triclinic B5P2AsBiSb (P1, No. 1); optB86b-vdW; enthalpy of mixing ΔH_mix from the C2 end members B5P2AsSb2 and B5P2AsBi2: 0.825 meV atom⁻¹